Calculated properties

Q: What does MACE-MPA-0 (machine-learned potential) give for a two-dimensional crystal of MnBi₂S₄ (under an in-plane biaxial strain of -0.5%)?
A: The ΔE vs. the undeformed cell is 0.346 meV atom⁻¹ and the average in-plane stress (tensile positive) is -0.586 N/m.

Task: estimate the GFN1-xTB (tight binding) result for γ-CuBr ([111] axis strained uniaxially by -1%).
Answer: ΔE vs. the undeformed cell 0.347 meV atom⁻¹ and uniaxial stress σ (positive in tension) -0.450 GPa

Q: What does PET-MAD-S 1.6 (machine-learned potential) give for Au₃CuSn₄ (P3̄m1) ([11̄00] axis strained uniaxially by +2.4%)?
A: The ΔE vs. the undeformed cell is 1.852 meV atom⁻¹ and the uniaxial stress σ (positive in tension) is 1.140 GPa.

Q: What does PBEsol give for MgZnSn4O10 (Amm2) (+1% biaxial strain in the (001) plane)?
A: The ΔE vs. the undeformed cell is 1.829 meV atom⁻¹ and the average in-plane normal stress (+ tensile, − compressive) is 2.457 GPa.

Task: estimate the GFN1-xTB (tight binding) result for Ga3AlN4 (Cm) (-3% biaxial strain in the (010) plane, other dimensions held).
Answer: ΔE vs. the undeformed cell 18.21 meV atom⁻¹ and average in-plane normal stress (+ tensile, − compressive) -8.111 GPa

Task: estimate the PET-OMat-S (machine-learned potential) result for Li₂SiO₃ (Cmc2₁) ((100) biaxial strain, ε = -1.6%).
Answer: ΔE vs. the undeformed cell 2.502 meV atom⁻¹ and average in-plane normal stress (+ tensile, − compressive) -2.525 GPa

Task: estimate the EAM (force field) result for CuZr (Cm) ((010) biaxial strain, ε = -2%) (remark: doubtful: it relaxed to a cell whose proportions differ from the given one's by over 8%).
Answer: ΔE vs. the undeformed cell 7.130 meV atom⁻¹ and average in-plane normal stress (+ tensile, − compressive) -3.139 GPa

Q: What does PET-OMat-S (machine-learned potential) give for antifluorite Na₂O ((110) biaxial strain, ε = +0.8%)?
A: The ΔE vs. the undeformed cell is 0.544 meV atom⁻¹ and the average in-plane normal stress (+ tensile, − compressive) is 0.722 GPa.